DFT results

At the HSE06 at r2SCAN's lattice level, a B-on-Ga substitution next to a P-on-N substitution in wurtzite gallium nitride (q = 0, point group Cs) shows an average B–N bond length over 3 bonds to the defect B of 1.639 Å.